{"formula": "K6OPo2", "sg": "#164", "xc": "r²SCAN+D3(BJ)-ATM", "static dielectric constant": 8.2}
{"formula": "HfO2", "sg": "Pmn21", "xc": "r2SCAN", "static dielectric constant": 20.5, "experimental value": "HfO2 (phase not stated): static permittivity = 24"}
{"formula": "Nb2TiSrO8", "sg": "#12", "xc": "PBEsol", "static dielectric constant": 15.8}
{"formula": "InCsTe", "sg": "#156", "xc": "PBEsol", "remark": "doubtful", "static dielectric constant": 11.5}
{"formula": "Mg3K2SiP4", "sg": "#21", "xc": "PBEsol", "static dielectric constant": 13.9}
{"formula": "Ti2Sn3C5", "sg": "P3m1", "xc": "PBEsol", "static dielectric constant": 21.1}
{"formula": "CaMgO2", "sg": "#166", "xc": "r2SCAN", "static dielectric constant": 12.8}
{"formula": "BaS3", "sg": "#41", "case": "+2.4% [010] uniaxial strain, lateral dimensions fixed", "xc": "PBEsol", "remark": "doubtful", "static dielectric constant": 9.9}
{"formula": "AgCaAsO4", "sg": "#82", "xc": "r2SCAN", "static dielectric constant": 7.0}
{"formula": "Tl2CaCl4", "sg": "#12", "xc": "r2SCAN", "remark": "doubtful: the cells may differ in a second way, such as a distortion that only some of them made, so their differences needn't come from the stated change", "static dielectric constant": 13.3}
{"formula": "Cu2RbCs3P2", "sg": "#6", "case": "ε_biax = -3.6% in the (100) plane, all other strains zero", "xc": "r2SCAN", "remark": "doubtful", "static dielectric constant": 11.3}
{"formula": "La3O4I", "sg": "#123", "xc": "r²SCAN+D3(BJ)-ATM", "static dielectric constant": 16.9}
{"formula": "PbCuAsO4", "sg": "#2", "xc": "r2SCAN", "static dielectric constant": 12.9}
{"formula": "Rb2CP2", "sg": "#12", "xc": "r2SCAN", "static dielectric constant": 6.6}
{"formula": "MgLi2GeTe4", "sg": "#82", "case": "ε_biax = +2% in the (001) plane", "xc": "r2SCAN", "static dielectric constant": 8.5}
{"formula": "PdKO6Br", "sg": "#149", "xc": "PBEsol", "static dielectric constant": 8.7}
{"formula": "NbTaCa4N6", "sg": "#5", "xc": "r2SCAN", "static dielectric constant": 66.9}
{"formula": "Ba2SiO4", "sg": "#70", "case": "at the lattice parameters of Sr2SiO4", "xc": "r2SCAN", "static dielectric constant": 8.4}
{"formula": "CuPS3", "sg": "#136", "case": "+3.6% [001] uniaxial strain, lateral dimensions fixed", "xc": "r²SCAN+D4", "static dielectric constant": 8.7}
{"formula": "SnSc2CaO6", "sg": "#146", "xc": "PBEsol", "static dielectric constant": 15.7}
{"formula": "GaAl2Lu2N5", "sg": "#166", "xc": "PBEsol", "static dielectric constant": 38.0}
{"formula": "Co2NbTaSi2", "sg": "#115", "case": "ε_biax = +0.75% in the (001) plane", "xc": "PBEsol", "remark": "doubtful", "static dielectric constant": 31.5}
{"formula": "RbSbTe2", "sg": "#166", "xc": "PBEsol", "remark": "doubtful", "static dielectric constant": 35.7}
{"formula": "K2BeGeTe4", "sg": "I-4", "case": "+2% biaxial strain in the (001) plane", "xc": "PBEsol", "static dielectric constant": 14.7}